Simulation summary

Crystal; Symmetry; Method; Result
trigonal YAgP2Se6; P-31c; HSE06; "computed direct gap Eg^dir 2.54 eV; computed SOC-corrected band gap 2.38 eV"
LaY2Ni; P4/mmm; r²SCAN; "wavelength of the dip in reflectivity 570 nm; reflectivity at the dip 58 %"